Computed values

Formula  Functional  Remark  Activation energy from the adsorbed reactant [eV]
Al(C2H5)3Br* → Al(C2H5)3* + Br* on the Al-terminated Al3Ti(110) surface  RPBE//rev-vdW-DF2  a reactant or product has no intact minimum  0.33